Calculated properties

Task: estimate the DFT (r2SCAN) result for a neutral Cu vacancy in Zr2CuS4 (I41/amd) (28-atom cell, from the pure elements).
Answer: ΔE$_{f}$ 0.01 eV